Q: What does r2SCAN+rVV10 give for WNbCN (Pmma, #51) (with the lattice vectors of TaNbCN)?
A: The D(E) averaged from about 0.2 eV below to about 0.2 eV above EF is 0.246 states/eV per atom.

Q: What does LDA give for Ba2ZrPbO6 (Fm-3m, #225)?
A: The elastic Debye temperature θD is 450.2 K.

Task: estimate the PBEsol result for Sc3Zr2TiCo6 (Cmmm, #65).
Answer: mean atomic volume 14.7 Å3/atom

Q: What does PBEsol give for Rb2TiCl4Br2 (I4/mmm, #139)?
A: The lowest optical-branch frequency at the BZ center (negative for an imaginary mode) is 19.62 cm⁻¹, the orientationally averaged electronic relative permittivity εr,∞ is 3.698 and the mean long-wavelength refractive index is 1.923.